DFT results

CaIn (space group #221) | r2SCAN | theoretical density: 4.535 g/cm³ | average nearest-neighbour interatomic distance: 3.327 Å | unit-cell parameter a: 3.842 Å | average distance from the In site to its 8 nearest neighbors: 3.327 Å; vs experiment: a = 3.856 Å (CsCl type)
TaVGe (space group #139) | r2SCAN | theoretical density: 11.07 g/cm³ | average nearest-neighbour interatomic distance: 2.589 Å | unit-cell parameter a: 3.612 Å | lattice constant c: 14.00 Å | average distance from the Ta site to its 5 nearest neighbors: 2.647 Å
Cd₇S₃Te₄ (space group #160) | r2SCAN | theoretical density: 5.362 g/cm³ | average nearest-neighbour interatomic distance: 2.664 Å | unit-cell parameter a: 4.431 Å | lattice constant c: 76.13 Å | average distance from the Cd site to its 4 nearest neighbors: 2.721 Å
Ba₂CoLiN (space group #123) | r2SCAN | theoretical density: 4.852 g/cm³ | average nearest-neighbour interatomic distance: 2.563 Å | unit-cell parameter a: 5.856 Å | lattice constant c: 3.537 Å | average distance from the Li site to its 10 nearest neighbors: 3.444 Å